{"compound": "an O vacancy near the interface of amorphous SiO2 on β-Ga2O3(-201)", "system": "5.1 Å into the amorphous SiO2 from interface 1, total charge 0, reaction: Si-Si + H2 → Si-H + H-Si", "method": "r²SCAN+rVV10 + transition-state theory with a kT/h prefactor", "remark": "one path at one site in one model; the reactants have a lower arrangement; not checked against measurements", "decadic logarithm of the forward rate constant in 1/s, corrected for zero-point energy, at 125 °C": -9.0, "decadic logarithm of the forward rate constant in 1/s, corrected for zero-point energy, at 400 °C": 0.2}
{"compound": "reaction N2H4* → 2 NH2* on Ru(10-15) precovered with 1.8 PhEt per nm²", "system": "1.69 nm² cell, PhEt: ethylbenzene", "method": "RPBE//rev-vdW-DF2", "remark": "not checked against measurements", "ΔE_rxn (species adsorbed separately) [eV]": -2.50}
{"compound": "subsurface interstitial H under the N-terminated ε-TaN(10-11) surface", "system": "1.2 H atoms/nm², most stable site 2.15 to 4.3 Å deep", "method": "rev-vdW-DF2", "vertical position of H above the clean surface's outermost atoms [Å]": -3.94, "nearest-neighbor H–Ta distance [Å]": 1.96, "nearest-neighbor H–N distance [Å]": 2.31, "H Bader charge [e]": -0.47}
{"compound": "bixbyite In2O3", "system": "Mo_In, charge +2, spin 1/2, on the In site with 6 O at a mean 2.19 Å, about C2 symmetry, nucleus: In with 6 O at 2.16 to 2.31 Å, 3.82 Å from the atom with the most spin, mean of 2 alike", "method": "PBEsol on HSE06 geometries", "C_Q(¹¹⁵In) [MHz]": 168, "Voronoi spin population of the atom [electrons]": 0.001}